Simulation summary

bare Mo(110) surface relative to amorphous Ta2O5 with 4.7 OH nm⁻², initial uptake of MoCl5 after the inhibitor pyridine (100 Pa; a full layer wherever it stays), 10 Pa precursor partial pressure by transition-state theory on rev-vdW-DF2//r²SCAN+rVV10 (no better than guessing on published processes) (remark: this method missed its lab check on sticking probabilities; first steps on ideal surfaces, not a film's selectivity; one patch of a glass that a learned potential made; the limits are for a further step that takes 1 s or no time; the slab has a lower form; this approach missed its lab check on selectivity; uptake on Mo(110) may be too high; uptake on Ta2O5 may be too high) -> lower bound on the uptake rate on Mo(110) relative to that on Ta2O5 at 400 °C, as log10 -6.6, lower bound on the uptake rate on Mo(110) relative to that on Ta2O5 at 550 °C, as log10 -8.6, upper limit of log10 of the uptake rate on Mo(110) over that on Ta2O5 at 400 °C 0.0, upper limit of log10 of the uptake rate on Mo(110) over that on Ta2O5 at 550 °C 0.0